[RPBE//r2SCAN+rVV10] α-AlF3(01-12) with one added AlF3 unit, ligand transfer F* + AlH(CH3)2 → H* + AlF(CH3)2, which hands H to the added Al atom (originally bonded to 5 F), 1.92 nm² cell (remark: not checked against measurements): energy of the most strongly bound state found (relative to the separated reactants) = -1.91 eV, reaction energy (from the most strongly bound state found to the separated products) = 1.62 eV